First-principles data

L12 Ni3Sn, lutetium substituting for tin, substitution level 1/8
functional: HSEsol
DOS within ~0.4 eV of E_F: 0.466 states/eV per atom

Au8Ag3In2 (Cmmm, #65)
functional: DFT-r2SCAN
theoretical energy gap: 0.00 eV